Simulation summary

DFT-r2SCAN gives CdGaSbTe [R3m] (+2.25% biaxial strain in (0001), no Poisson relaxation) an average nearest-neighbour interatomic distance of 2.741 Å, a shortest Te–neighbor distance in the first coordination shell of 2.700 Å and a maximum first-shell Te–neighbour separation r_max of 2.856 Å.
DFT-HSE06 gives Ga5Sb3Se3 [Pmm2] (on the lattice of Al5Sb3Se3) an average nearest-neighbour interatomic distance of 2.482 Å and an average distance from the Ga site to its 4 nearest neighbors of 2.569 Å.
DFT-r2SCAN gives Co4Ni [Immm] (+2.4% biaxial strain in (100), no Poisson relaxation) an average nearest-neighbour interatomic distance of 2.469 Å, a shortest Ni–neighbor distance in the first coordination shell of 2.469 Å and a maximum first-shell Ni–neighbour separation r_max of 2.535 Å.
DFT-r2SCAN predicts that BaMg2O3 [Immm] (+1.6% biaxial strain in (100), no Poisson relaxation) has an average nearest-neighbour interatomic distance of 2.173 Å, a shortest Ba–neighbor distance in the first coordination shell of 2.776 Å and a maximum first-shell Ba–neighbour separation r_max of 2.931 Å.
DFT-r2SCAN gives ordered Mg0.5Zn0.5O [P-6m2] (+3% biaxial strain in (10-10), no Poisson relaxation) an average nearest-neighbour interatomic distance of 2.032 Å, a shortest Mg–neighbor distance in the first coordination shell of 2.030 Å and a maximum first-shell Mg–neighbour separation r_max of 2.202 Å.
DFT-r2SCAN predicts that InVO2 [R-3m] (+3% shear strain between [0001] and [1-100]) has an average nearest-neighbour interatomic distance of 2.087 Å, a shortest O–neighbor distance in the first coordination shell of 2.012 Å and a maximum first-shell O–neighbour separation r_max of 2.018 Å.
DFT-HSE06 gives Zn3CdBi2P2N8 [P1] (cell parameters taken from Zn3CdIn2P2N8) an average nearest-neighbour interatomic distance of 1.805 Å and an average distance from the Bi site to its 4 nearest neighbors of 2.327 Å.
DFT-r2SCAN gives CaYB2O6 [R-3] (cell parameters taken from BaYB2O6) an average nearest-neighbour interatomic distance of 1.603 Å and an average distance from the Ca site to its 6 nearest neighbors of 2.590 Å.
DFT-r2SCAN gives TiTa4Mo [C2/m] (uniaxial ε_[100] = +1.5%, ε_⊥ = 0) an average nearest-neighbour interatomic distance of 2.785 Å, a shortest Mo–neighbor distance in the first coordination shell of 2.749 Å and a maximum first-shell Mo–neighbour separation r_max of 2.813 Å.
DFT-r2SCAN predicts that wurtzite CdS (uniaxial ε_[1-100] = -1.5%, ε_⊥ = 0) has an average nearest-neighbour interatomic distance of 2.533 Å, a shortest S–neighbor distance in the first coordination shell of 2.533 Å and a maximum first-shell S–neighbour separation r_max of 2.540 Å.
DFT-r2SCAN predicts that IrGe [P63/mmc] (cell parameters taken from IrSn) has an average nearest-neighbour interatomic distance of 2.703 Å and an average distance from the Ge site to its 6 nearest neighbors of 2.703 Å.
DFT-r2SCAN predicts that ordered Mg0.5Cd0.5Sc [P4/mmm] (cell parameters taken from MgSc2In) has an average nearest-neighbour interatomic distance of 3.135 Å and an average distance from the Cd site to its 12 nearest neighbors of 3.168 Å.